At the r2SCAN level, TlCuZrS3 in Cmcm, orthorhombic shows a volume of 21.7 Å³/atom.